Computed values

formula & space group & case & method & result \\
\hline
wurtzite AlN & P63mc & O on N's site next to a vacancy of Al, charge -1, C1 but nearly Cs symmetry, atom: the defect's O, with 3 Al as neighbours & HSE06 at r²SCAN's lattice & ω$_E$ (stiffest axis, all other atoms clamped) 621 cm^-1 \\
4H-SiC & P63mc & O on C's site next to O on C's site, 4H polytype, charge -1, C1 symmetry, atom: the defect's O with the shorter distance to its nearest Si, with 3 Si as neighbours & r²SCAN & ω$_E$ (stiffest axis, all other atoms clamped) 750 cm^-1; Einstein wavenumber along the intermediate principal axis (all other atoms fixed) 514 cm^-1; Einstein wavenumber along the softest principal axis (all other atoms fixed) 333 cm^-1 \\